Within transition-state theory on r²SCAN+rVV10 with RPBE's prefactor, a single Bi adatom at a close-packed step of fcc Co(100) (remark: this method missed its lab check on barriers; the prefactor is assumed, and may be tenfold off) is found to have a step-edge exchange rate per path for adatom descent at 25 °C of 0.056 s⁻¹, a step-edge exchange rate per path for adatom descent at 100 °C of 28 s⁻¹, a step-edge exchange rate per path for adatom descent at 250 °C of 32000 s⁻¹ and a step-edge exchange rate per path for adatom descent at 400 °C of 1.6e+06 s⁻¹.